Simulation summary

crystal & symmetry & functional & remark & net spin moment [μB/atom] \\
\hline
rhombohedral YAl(BO3)2 & #148 & DFT-r2SCAN & - & 0.0 \\
hexagonal Zn2Ga2O5 & #194 & DFT-r2SCAN & - & 0.0 \\
triclinic MgGa2SiO6 & #2 & DFT-r2SCAN & - & 0.0 \\
monoclinic Cu7PtO6 & #12 & r²SCAN+U & - & 0.0 \\
triclinic InHf3N5 & #2 & DFT-r2SCAN & - & 0.0 \\
orthorhombic Sc(C2N3)(CN2) & #51 & r²SCAN+rVV10 & - & 0.0 \\
monoclinic Pd3Ge2O5 & #12 & DFT-r2SCAN & the magnetic order is undecided & 0.1 \\
hexagonal silicon dioxide & #180 & DFT-r2SCAN & - & 0.0 \\
orthorhombic Sr5As2S2 & #26 & DFT-r2SCAN & - & 0.0 \\
MnCo4Al3 & Im-3m & DFT-r2SCAN & - & 0.5 \\
Sc2HfN & C2/m & DFT-r2SCAN & - & 0.0 \\
triclinic Mg4HfN4 & #1 & DFT-r2SCAN & - & 0.0 \\